Computed values

* aqueous [VO(C2H5NO2)(OH)2(H2O)2]⁺, octahedral, singlet, ligand bound by 1 carboxyl O, protonated at amine N; ligand, in any protonation state: glycinate: B3LYP-D4/C-PCM with 12 explicit outer waters average V–O bond distance for coordinated carboxy groups 2.005 Å, average V–O(oxo) bond length 1.571 Å, mean bond length ⟨V–OH⟩ 1.808 Å, average vanadium–water bond length 2.228 Å, number of hydrogen bonds accepted from the solute by outer-shell water molecules 7, number of solute–outer water hydrogen bonds with the solute as acceptor 4